Computed values

Task: estimate the PBEsol result for an In-on-Pb substitution (next to 6 Se) in Pb5Se2Te3 (space group C2/m, No. 12) (1/15 substitution).
Answer: substitutional energy 0.55 eV

Task: estimate the vdW-DF-cx result for an In-on-Si substitution (next to 3 Co and 1 Ni) in TaCoNiSi3 (space group R3m, No. 160) (1/12 substitution) (remark: doubtful: it includes the strain energy of another functional's geometry).
Answer: substitutional energy 2.18 eV

Q: What does r2SCAN give for a N-on-O substitution in ZrTi2PdO (space group I4/mcm, No. 140) (1/6 substitution)?
A: The substitutional energy is 1.44 eV.

Q: What does HSE06 give for Sn substituting for Ga in LiZn2GaSe4 (space group I-42m) (1 in 4)?
A: The substitutional energy is 1.89 eV.

Task: estimate the OFR2 result for B substituting for Ga (site 2 of 2) in GaAl2P3 (space group P3m1) (1 in 8) (remark: doubtful: it includes the strain energy of another functional's geometry).
Answer: substitutional energy 1.39 eV

Q: What does optB88-vdW give for Li substituting for Mo in Mo2GaC MAX phase (space group P63/mmc) (1 in 16) (remark: doubtful: it includes the strain energy of another functional's geometry)?
A: The substitutional energy is -0.35 eV.

Q: What does r2SCAN+rVV10 give for Fe substituting for Ge in GeS2 (space group I-42d) (1 in 16)?
A: The substitutional energy is 1.13 eV.

Q: What does TM give for a Zr-on-Pd substitution in FeSi-type PdAl (1/16 substitution) (remark: doubtful: it includes the strain energy of another functional's geometry)?
A: The substitutional energy is 2.33 eV.

Task: estimate the PBEsol result for a Fe-on-Al substitution in α-titanium aluminum carbide 312 (1/8 substitution).
Answer: substitutional energy 2.09 eV

Q: What does OFR2 give for a Bi-on-Nb substitution in Cr3Si-type triniobium aluminide (1/24 substitution) (remark: doubtful: it includes the strain energy of another functional's geometry)?
A: The substitutional energy is 0.58 eV.

Task: estimate the r2SCAN result for Ge substituting for Al (next to 8 Al and 4 Ti) in TiMoAl6 (space group P4/mmm) (1 in 24).
Answer: substitutional energy 0.25 eV

Q: What does SevenNet-l3i5 (machine-learned potential) give for a Sn-on-In substitution (9-fold site) in AgIn5 (space group I4/mcm, No. 140) (1/20 substitution)?
A: The substitutional energy is 0.10 eV.

Q: What does r2SCAN give for a Cr-on-Pt substitution in CaF2-type platinum dialuminide (1/8 substitution)?
A: The substitutional energy is 4.37 eV.

Q: What does PET-MAD-S 1.6 (machine-learned potential) give for a Cl-on-S substitution (3-fold site) in LaCr6S8 (space group R-3, No. 148) (1/16 substitution)?
A: The substitutional energy is -0.04 eV.

Q: What does rev-vdW-DF2 give for Br substituting for S (site 2 of 4) in Hf3SnS4Se4 (space group P3m1) (1 in 12)?
A: The substitutional energy is 0.31 eV.

Q: What does HSE06 give for an As-on-S substitution in KHS (potassium hydrosulfide) (space group Cmcm, No. 63) (1/8 substitution)?
A: The substitutional energy is 2.62 eV.

Q: What does PBEsol give for Co substituting for Ge in GeSe2 (space group I-42d) (1 in 10)?
A: The substitutional energy is 1.37 eV.

Task: estimate the PET-OMat-S (machine-learned potential) result for a Mn-on-Fe substitution in Fe3Ga (space group Pm-3n, No. 223) (1/24 substitution).
Answer: substitutional energy 0.21 eV

Q: What does r2SCAN give for an Ir-on-Zn substitution (site 2 of 2) in α-zinc orthovanadate (1/6 substitution)?
A: The substitutional energy is 3.74 eV.

Task: estimate the MACE-MPA-0 (machine-learned potential) result for a W-on-Sn substitution in chalcopyrite cadmium tin phosphide (1/8 substitution).
Answer: substitutional energy 1.26 eV

Q: What does HSE06 give for a C-on-O substitution (site 1 of 4) in CaAl4O7 (calcium dialuminate) (space group C2/c, No. 15) (1/28 substitution)?
A: The substitutional energy is 8.86 eV.

Task: estimate the PBEsol result for a Ga-on-Zn substitution in CaRhZn (space group C2/m, No. 12) (1/12 substitution) (remark: doubtful: it relaxed to a cell whose proportions differ from the given one's by over 8%).
Answer: substitutional energy -0.59 eV

Q: What does HSE06 give for a Sb-on-Te substitution (site 1 of 2) in Pb8Se5Te3 (space group C2/m, No. 12) (1/9 substitution)?
A: The substitutional energy is 1.69 eV.

Q: What does LDA give for an Au-on-Pd substitution in YPdGe2 (space group C2/m, No. 12) (1/8 substitution) (remark: doubtful: it includes the strain energy of another functional's geometry)?
A: The substitutional energy is 1.00 eV.